Computed values

monoclinic Pb₂BeSnTe₄ (space group P2/m) was studied in DFT (r2SCAN), where its ⟨d⟩ from the Be site to its 6 NNs equals 2.888 angstrom.